DFT results

Compound; Space group; Case; Functional; Electron affinity [eV]
Zn4SSe3(11-20) surface; #156; 3.9 Å thick film; DFT (PBEsol); 3.22